- C4H6Cl10Si4 in P-1, at 4 GPa: r2SCAN+D3(BJ) lowest optical phonon frequency at Γ (imaginary shown as negative) 70.89 cm⁻¹
- Ca3Ti2O7 in Cmc21, -0.75% biaxial strain in the (001) plane: rigid-ion Morse (force field) V/N 11.9 A^3/atom
- Be₄RuGe in F-43m, no. 216: MACE-MPA-0 (machine-learned potential) ΔE_f -0.25 eV/atom
- TiPt₄S₄Se₆ in P3m1, no. 156, strained +4.5% in shear between [1-100] and [0001]: GFN1-xTB (tight binding) (remark: doubtful: the gap is so narrow that the bands may be crossed or inverted) theoretical min. direct gap 0.059 eV
- Ta₃Pd in Cmmm, no. 65: rev-vdW-DF2 theoretical VBM–CBM gap 0.00 eV
- ordered InAs₀.₅Sb₀.₅ in Pmn2₁, no. 31: MACE-MPA-0 (machine-learned potential) V/N 32.8 A^3/atom
- SrCaSe4 in P4/nbm: HSE theoretical min. direct gap 2.225 eV, median optical transition energy 6.080 eV
- Cd₅SnSe₄Te₂ in Pmm2, no. 25: GGA-PBEsol DOS near E_F (about ±0.4 eV) 0.327 states/eV per atom
- Hg6S3Se2Te in R3m: Stillinger-Weber (force field) compression modulus 56 GPa
- SrTaCl7 in P21/m: GGA-PBEsol (remark: doubtful) average electron effective mass 1.91 m_0
- Hf₂Ti₄AuSb in Pm, no. 6: PET-OMat-S (machine-learned potential) V/N 18.6 A^3/atom
- MgAg2ZrSe4 in I-4, on the lattice of MgAg2TiSe4: AM05 harmonic mean of the directional hole effective masses 0.971 m_0